Computed values

Within r²SCAN, ZrRu3C [Pm-3m] is found to have a mean phonon frequency (Zr) of 162 cm-1, a mean phonon frequency (Ru) of 182 cm-1 and a mean phonon frequency (C) of 592 cm-1.
dolomite-type SrSn(BO$_{3}$)$_{2}$ was studied in r²SCAN, where its mean phonon frequency (Sr) equals 131 cm-1, its mean phonon frequency (Sn) equals 212 cm-1, its mean phonon frequency (B) equals 902 cm-1 and its mean phonon frequency (O) equals 504 cm-1.
Ge$_{4}$Te$_{3}$Se [R3m, #160] was studied in r²SCAN+rVV10, where its mean phonon frequency (Ge) equals 115 cm-1, its mean phonon frequency (Te) equals 96 cm-1 and its mean phonon frequency (Se) equals 119 cm-1.
Within r²SCAN+U, vanadyl molybdate (VMoO$_{5}$) [Cm, #8] is found to have a mean phonon frequency (V) of 317 cm-1, a mean phonon frequency (Mo) of 272 cm-1 and a mean phonon frequency (O) of 449 cm-1.
Sr$_{7}$Os$_{4}$O$_{19}$ [C2/m, #12] was studied in r²SCAN, where its mean phonon frequency equals 312 cm-1, its Debye temperature of the mean phonon frequency equals 598 K, its widest phonon gap equals 91 cm-1, its zero point energy equals 57.9 meV/atom and its isochoric specific heat at 298 K equals 0.358 J/(g K).
Ba$_{2}$MnTe$_{3}$ [Pnma, #62] was studied in r²SCAN+rVV10, where its mean phonon frequency (Ba) equals 79 cm-1, its mean phonon frequency (Mn) equals 153 cm-1 and its mean phonon frequency (Te) equals 90 cm-1.
TiCr5Ga2 [P-4m2] was studied in r²SCAN, where its mean phonon frequency (Ti) equals 212 cm-1, its mean phonon frequency (Cr) equals 191 cm-1 and its mean phonon frequency (Ga) equals 176 cm-1.
Within r²SCAN+rVV10, Sr$_{6}$Bi$_{3}$O$_{2}$ [I4/mmm, #139] is found to have a mean phonon frequency (Sr) of 113 cm-1, a mean phonon frequency (Bi) of 68 cm-1 and a mean phonon frequency (O) of 287 cm-1.
Within r²SCAN, V5Al2C3 [R-3m] is found to have a mean phonon frequency (V) of 293 cm-1, a mean phonon frequency (Al) of 272 cm-1 and a mean phonon frequency (C) of 645 cm-1.
AlOCl [Pmmn] was studied in r²SCAN+rVV10, where its mean phonon frequency (Al) equals 392 cm-1, its mean phonon frequency (O) equals 519 cm-1 and its mean phonon frequency (Cl) equals 217 cm-1.
Within r²SCAN, stannite-type CZGS is found to have a mean phonon frequency (Cu) of 121 cm-1, a mean phonon frequency (Zn) of 142 cm-1, a mean phonon frequency (Ge) of 202 cm-1 and a mean phonon frequency (S) of 278 cm-1.
Sr3AcFe2O8 [Amm2] was studied in r²SCAN+U, where its mean phonon frequency (Sr) equals 140 cm-1, its mean phonon frequency (Fe) equals 281 cm-1, its mean phonon frequency (Ac) equals 103 cm-1 and its mean phonon frequency (O) equals 347 cm-1.
alpha-OsP4 [P21/c] was studied in r²SCAN, where its mean phonon frequency (Os) equals 159 cm-1 and its mean phonon frequency (P) equals 369 cm-1.
BiCrSbO6 [P42nm] was studied in r²SCAN+U, where its mean phonon frequency (Bi) equals 128 cm-1, its mean phonon frequency (Cr) equals 294 cm-1, its mean phonon frequency (Sb) equals 225 cm-1 and its mean phonon frequency (O) equals 417 cm-1.
MoSeCl$_{3}$ [C2/c, #15] was studied in r²SCAN+U+rVV10, where its mean phonon frequency (Mo) equals 194 cm-1, its mean phonon frequency (Se) equals 158 cm-1 and its mean phonon frequency (Cl) equals 193 cm-1.
Within r²SCAN, BiCdS2Cl [Pnma] is found to have a mean phonon frequency (Bi) of 76 cm-1, a mean phonon frequency (Cd) of 92 cm-1, a mean phonon frequency (S) of 227 cm-1 and a mean phonon frequency (Cl) of 139 cm-1.
Within r²SCAN+rVV10, C$_{7}$H$_{7}$KO$_{6}$S [P$\bar{1}$, #2] is found to have a mean phonon frequency (K) of 125 cm-1, a mean phonon frequency (H) of 1674 cm-1, a mean phonon frequency (C) of 877 cm-1, a mean phonon frequency (O) of 470 cm-1 and a mean phonon frequency (S) of 650 cm-1.
Within r²SCAN+rVV10, MgHg$_{3}$Se$_{4}$ [I$\bar{4}$2m, #121] is found to have a mean phonon frequency of 124 cm-1, a Debye temperature of the mean phonon frequency of 237 K, a widest phonon gap of 95 cm-1, a zero point energy of 23.0 meV/atom and an isochoric specific heat at 298 K of 0.203 J/(g K).
Within r²SCAN+U, GaMoO$_{3}$ [C2/c, #15] is found to have a mean phonon frequency (Ga) of 256 cm-1, a mean phonon frequency (Mo) of 218 cm-1 and a mean phonon frequency (O) of 465 cm-1.
hafnium titanate (HfTiO$_{4}$) [P1, #1] was studied in r²SCAN, where its mean phonon frequency (Hf) equals 152 cm-1, its mean phonon frequency (Ti) equals 311 cm-1 and its mean phonon frequency (O) equals 446 cm-1.
Within r²SCAN, magnesium orthotellurate (Mg$_{3}$TeO$_{6}$) [R3, #146] is found to have a mean phonon frequency (Mg) of 327 cm-1, a mean phonon frequency (Te) of 267 cm-1 and a mean phonon frequency (O) of 477 cm-1.
Within r²SCAN, Ag2SeO4 [I-42m] is found to have a mean phonon frequency (Ag) of 82 cm-1, a mean phonon frequency (Se) of 315 cm-1 and a mean phonon frequency (O) of 411 cm-1.
Within r²SCAN, CaCu$_{3}$Ga$_{2}$Ta$_{2}$O$_{12}$ [Pn$\bar{3}$, #201] is found to have a mean phonon frequency (Ca) of 185 cm-1, a mean phonon frequency (Cu) of 211 cm-1, a mean phonon frequency (Ga) of 231 cm-1, a mean phonon frequency (Ta) of 174 cm-1 and a mean phonon frequency (O) of 455 cm-1.
michenerite (BiPdTe) was studied in r²SCAN+rVV10, where its mean phonon frequency (Bi) equals 86 cm-1, its mean phonon frequency (Pd) equals 128 cm-1 and its mean phonon frequency (Te) equals 112 cm-1.